{"compound": "silicon", "space_group": "C2/m", "system": "neutral O interstitial, 54-atom cell, from the pure elements", "method": "HSE06", "remark": "doubtful: it includes the strain energy of another functional's geometry", "formation energy [eV]": -3.29}